Calculated properties

Q: What does DFT-r2SCAN give for Pd₇Bi₂Se₂ in C2/m?
A: The ε2^inter(3 eV) is 13 and the ε2^inter(5 eV) is 6.7.